Simulation summary

Q: What does SCAN give for BiGe₂SbTe₅ (P3m1) (remark: doubtful: it includes the strain energy of another functional's geometry)?
A: The E_form is -0.09 eV per atom.

Q: What does GGA-PBE give for Li₂MnO₈Ta₃ (R3m) (uniaxial strain ε = +2% along [0001])?
A: The electronic DOS in a window of about ±0.4 eV centered on the Fermi energy is 0.287 states/eV per atom, the spin polarisation of the electronic states near the Fermi level is 5.29 %, the largest on-site spin moment is 4.435 μB, the strain energy is 1.691 meV/atom and the uniaxial stress (tension positive) is 2.284 GPa.